crystal & space group & case & theory & result & lab value \\
\hline
orthorhombic Mg2GeO4 (magnesium orthogermanate) & Imma & - & DFT-r2SCAN & density 4.29 g/cm³; energy above competing phases 7 meV/atom; cohesive energy 5.23 eV/atom & Mg2GeO4 (olivine, Pnma): density 4.04 g/cm³ \\
rhombohedral NiGeO3 & R-3 & - & r2SCAN+U, at 300 K with vibrations & volume at 300 K with vibrations by r2SCAN+U 9.75 Å³ per atom & - \\
hexagonal Ti4SiN3 & P63/mmc & - & r2SCAN, from the Fermi surface & mean plasma frequency 4.37 eV & - \\
monoclinic AgCd2GaSe2S2 & Cm & temperature: 600, carriers: electrons, doping: 19 & AMSET, without screening, in r2SCAN with spin-orbit coupling & mobility of electrons at 600 K by AMSET 89 cm²/(V s); Seebeck coefficient with 10¹⁹ electrons per cm³ at 600 K by AMSET -174 μV/K; peak power factor with electrons at 600 K by AMSET 3.4 μW/(cm K²) & - \\
hexagonal YAuSi & P-62m & - & DFT-r2SCAN & density 8.86 g/cm³; energy above competing phases 68 meV/atom; cohesive energy 4.91 eV/atom; states at Fermi level 0.16 per eV per atom & - \\
NaAlH4 & I41/a & - & DFT-HSE06 & calculated band gap 5.8 eV & - \\
rhombohedral GeSb3Se6 & R3 & - & r2SCAN+rVV10 & spin polarisation of the current, negative for the minority spin 0.00 %; root-mean-square Fermi velocity 3.08 10⁵ m/s; lowest plasma frequency of any direction 1.16 eV; resistivity times mean free path 63.0 10⁻¹⁶ Ω m²; resistivity times mean free path, along the best axis 53.9 10⁻¹⁶ Ω m²; resistivity times mean free path, along the worst axis 94.6 10⁻¹⁶ Ω m² & - \\
monoclinic LiDyW2O8 (lithium dysprosium double tungstate) & P2/c & - & DFT-HSE06 & electronic permittivity 3.81; lowest optical vibration at Γ 41 cm⁻¹; highest vibration at Γ, with the longitudinal shift 956 cm⁻¹ & - \\